Computed values

Task: estimate the r²SCAN result for CuCrTaS4 [Imma].
Answer: electric field gradient V_zz at Cu 1.13 ×10²¹ V/m², electric field gradient asymmetry η at the copper nucleus 0.74, magnitude of the Cu quadrupole coupling constant 6.03 MHz, highest nuclear quadrupole resonance frequency of copper 3.28 MHz, electric field gradient V_zz at Cr -1.62 ×10²¹ V/m² and electric field gradient asymmetry η at the chromium nucleus 0.77

Q: What does r²SCAN give for Y8NSe3S3 [R-3m]?
A: The electric field gradient V_zz at N is -0.06 ×10²¹ V/m², the electric field gradient asymmetry η at the nitrogen nucleus is 0.00, the magnitude of the N quadrupole coupling constant is 0.032 MHz, the highest nuclear quadrupole resonance frequency of nitrogen is 0.024 MHz, the electric field gradient V_zz at Se is 2.45 ×10²¹ V/m² and the electric field gradient asymmetry η at the selenium nucleus is 0.18.

Task: estimate the r²SCAN result for CsCd2F6 [P-31m].
Answer: electric field gradient V_zz at Cs -3.65 ×10²¹ V/m², electric field gradient asymmetry η at the cesium nucleus 0.00, magnitude of the Cs quadrupole coupling constant 0.303 MHz, highest nuclear quadrupole resonance frequency of cesium 0.065 MHz, electric field gradient V_zz at Cd 2.57 ×10²¹ V/m² and electric field gradient asymmetry η at the cadmium nucleus 0.00

Task: estimate the r²SCAN result for Sc4RhInGa2 [R-3m].
Answer: electric field gradient V_zz at Ga 1.14 ×10²¹ V/m², electric field gradient asymmetry η at the gallium nucleus 0.00, magnitude of the Ga quadrupole coupling constant 4.71 MHz and highest nuclear quadrupole resonance frequency of gallium 2.36 MHz

Q: What does r2SCAN+U give for orthorhombic CuSe2O5 [Pbcn, No. 60]?
A: The electric field gradient V_zz at Cu is 24.1 ×10²¹ V/m², the electric field gradient asymmetry η at the copper nucleus is 0.03, the magnitude of the Cu quadrupole coupling constant is 128 MHz, the highest nuclear quadrupole resonance frequency of copper is 64.1 MHz, the electric field gradient V_zz at Se is -36.8 ×10²¹ V/m² and the electric field gradient asymmetry η at the selenium nucleus is 0.48.

Q: What does r²SCAN give for tetragonal PtCr3N [P-4m2, No. 115]?
A: The electric field gradient V_zz at N is 1.46 ×10²¹ V/m², the electric field gradient asymmetry η at the nitrogen nucleus is 0.00, the magnitude of the N quadrupole coupling constant is 0.719 MHz and the highest nuclear quadrupole resonance frequency of nitrogen is 0.539 MHz.

Q: What does r2SCAN+rVV10 give for orthorhombic C20H30Br2Th [Fmm2, No. 42]?
A: The electric field gradient V_zz at Th is -20.1 ×10²¹ V/m², the electric field gradient asymmetry η at the thorium nucleus is 0.32, the magnitude of the Th quadrupole coupling constant is 1511 MHz, the highest nuclear quadrupole resonance frequency of thorium is 445 MHz, the electric field gradient V_zz at Br is 9.68 ×10²¹ V/m² and the electric field gradient asymmetry η at the bromine nucleus is 0.61.

Q: What does r2SCAN+rVV10 give for tetragonal CaSr2GeN [P4/mmm, No. 123]?
A: The electric field gradient V_zz at N is -0.85 ×10²¹ V/m², the electric field gradient asymmetry η at the nitrogen nucleus is 0.00, the magnitude of the N quadrupole coupling constant is 0.418 MHz and the highest nuclear quadrupole resonance frequency of nitrogen is 0.313 MHz.

Task: estimate the r²SCAN result for monoclinic ZrCeSr2O6 [P21/c, No. 14].
Answer: electric field gradient V_zz at Zr 1.86 ×10²¹ V/m², electric field gradient asymmetry η at the zirconium nucleus 0.57, magnitude of the Zr quadrupole coupling constant 7.93 MHz and highest nuclear quadrupole resonance frequency of zirconium 2.25 MHz

Q: What does r²SCAN give for monoclinic CuPdFe [C2/m, No. 12]?
A: The electric field gradient V_zz at Cu is -2.02 ×10²¹ V/m², the electric field gradient asymmetry η at the copper nucleus is 0.20, the magnitude of the Cu quadrupole coupling constant is 10.7 MHz and the highest nuclear quadrupole resonance frequency of copper is 5.40 MHz.

Task: estimate the r²SCAN result for monoclinic Sn2Au6Sb [C2/m, No. 12].
Answer: electric field gradient V_zz at Sn -12.1 ×10²¹ V/m², electric field gradient asymmetry η at the tin nucleus 0.39, electric field gradient V_zz at Sb -8.23 ×10²¹ V/m², electric field gradient asymmetry η at the antimony nucleus 0.63, magnitude of the Sb quadrupole coupling constant 108 MHz and highest nuclear quadrupole resonance frequency of antimony 30.4 MHz

Q: What does r²SCAN give for monoclinic Rb2Fr3AtO6 [C2/m, No. 12]?
A: The electric field gradient V_zz at Rb is 11.0 ×10²¹ V/m², the electric field gradient asymmetry η at the rubidium nucleus is 0.18, the magnitude of the Rb quadrupole coupling constant is 35.6 MHz, the highest nuclear quadrupole resonance frequency of rubidium is 17.9 MHz, the electric field gradient V_zz at At is 2.72 ×10²¹ V/m² and the electric field gradient asymmetry η at the astatine nucleus is 0.15.